Task: estimate the r2SCAN meta-GGA result for Nb4MoCN4 in R3m (at 7.5 GPa).
Answer: length of lattice vector a 3.111 Å, cell length c 37.59 Å, density ρ 8.471 g/cm^3, average distance from each atom to its closest neighbor 2.170 Å and mean bond length between the Mo site and its 6 nearest neighbours 2.173 Å

Experimentally, SnS2 (P-3m1) at ambient pressure has a density of 4.3 g/cm³. Experimentally, SnS2 (trigonal, P-3m1) at ambient pressure has a = 3.64, c = 5.87 Å.
Task: estimate the PBE+D3(BJ) result for 1T-tin disulfide (6 GPa).
Answer: length of lattice vector a 3.602 Å, cell length c 5.311 Å, density ρ 5.088 g/cm^3, average distance from each atom to its closest neighbor 2.548 Å, minimum first-shell distance around Sn 2.548 Å and first-shell Sn bond distance (max.) 2.548 Å

Q: What does DFT (PBE) give for the hafnium tin sulfide HfSnS$_{4}$ in Cmmm ((001) biaxial strain, ε = +1%)?
A: The length of lattice vector a is 8.644 Å, the lattice constant b is 8.799 Å, the cell length c is 3.736 Å, the density ρ is 4.972 g/cm^3, the average distance from each atom to its closest neighbor is 2.522 Å and the minimum first-shell distance around Hf is 2.512 Å.

Q: What does DFT (PBE) give for ordered Ba$_{0.5}$Sr$_{0.5}$ZrO$_{3}$ in Amm2 (starting from the Amm2 structure)?
A: The length of lattice vector a is 8.406 Å, the lattice constant b is 5.946 Å, the cell length c is 5.957 Å, the density ρ is 5.615 g/cm^3, the average distance from each atom to its closest neighbor is 2.238 Å and the d$_{min}$(Zr–any atom) is 2.075 Å.

Q: What does DFT (PBEsol) give for Ta$_{5}$HfC$_{3}$Si$_{3}$ in Cm ((001) biaxial strain, ε = -3%)?
A: The length of lattice vector a is 19.20 Å, the lattice constant b is 3.039 Å, the cell length c is 5.685 Å, the density ρ is 12.33 g/cm^3, the average distance from each atom to its closest neighbor is 2.245 Å and the minimum first-shell distance around Si is 2.370 Å.

Q: What does DFT (PBEsol) give for Si$_{2}$CGe in R3m?
A: The length of lattice vector a is 3.395 Å, the cell length c is 35.70 Å, the density ρ is 3.937 g/cm^3 and the average distance from each atom to its closest neighbor is 2.055 Å.

Task: estimate the DFT (PBEsol) result for Sn3Si5 in P-43m.
Answer: length of lattice vector a 5.849 Å, density ρ 4.121 g/cm^3 and average distance from each atom to its closest neighbor 2.468 Å

As measured, NiFe (P4/mmm) has a = 2.533, c = 3.582 Å (tetrataenite, tetraauricupride type, primitive tetragonal cell, Z=1). As measured, NiFe (tetrataenite, P4/mmm) has a density of 8.275 g/cm³ (calculated from cell).
Task: estimate the DFT (PBEsol) result for tetrataenite (NiFe).
Answer: length of lattice vector a 2.468 Å, cell length c 3.534 Å, density ρ 8.835 g/cm^3, average distance from each atom to its closest neighbor 2.468 Å, minimum first-shell distance around Ni 2.468 Å and first-shell Ni bond distance (max.) 2.484 Å